{"compound": "Ge3Si7", "space_group": "R3m, #160", "method": "B3PW91", "calculated energy band gap [eV]": 1.53, "measured": "Si0.70Ge0.30 (alloy, amorphous): optical gap = 1.5 eV (film, hydrogenated amorphous alloy)"}
{"compound": "SrNiGe", "space_group": "P4/nmm, #129", "method": "MACE-MPA-0 (machine-learned potential)", "K_0 [GPa]": 40}
{"compound": "MgZn2S3", "space_group": "I-4m2, #119", "system": "at 2 GPa", "method": "PBEsol+D3", "mean atomic volume [A^3/atom]": 19.3}
{"compound": "VSSe", "space_group": "P3m1, #156", "method": "r2SCAN+D3(BJ)", "frequency of the lowest Γ-point optical mode (negative values denote imaginary frequencies) [cm-1]": 18.00}